HSE predicts that Na3SI in Pnma has a computed electronic band gap of 3.56 eV.

r²SCAN predicts that ordered In0.25Al0.75Te in P63mc has a computed electronic band gap of 1.31 eV.

HSE predicts that PbTb2Te4 in Pnma (remark: 4f levels left out) has a computed electronic band gap of 1.53 eV. Experimentally, PbTb2Te4 (phase not stated) has a band gap of 0.49 eV.

HSE predicts that AgTe2Y in P3m1 has a computed electronic band gap of 1.72 eV.

HSE predicts that Mg5O6V in C2/m has a computed electronic band gap of 3.24 eV.

r²SCAN gives Al2Hf3Pd3 in P63/mcm a computed electronic band gap of 0.00 eV.

GW (G0W0@r²SCAN) gives Ga2MoO6 in P42/mnm (start: r²SCAN) a computed electronic band gap of 2.11 eV.

HSE gives Rb2Nb3F9 in C2/m a computed electronic band gap of 2.24 eV.

G0W0 with spin-orbit coupling predicts that Bi2O5Zr in Pnma has a computed electronic band gap of 2.30 eV.

r²SCAN gives AlMn6Si in C2/m a computed electronic band gap of 0.00 eV.

G0W0 with spin-orbit coupling gives Ba3Hf2O7 in I4/mmm a computed electronic band gap of 5.67 eV.

GW (G0W0@r²SCAN) gives AlSb in F-43m (start: r²SCAN) a computed electronic band gap of 1.99 eV. Experiment gives it a band gap of 1.6 eV (zincblende, 0 K).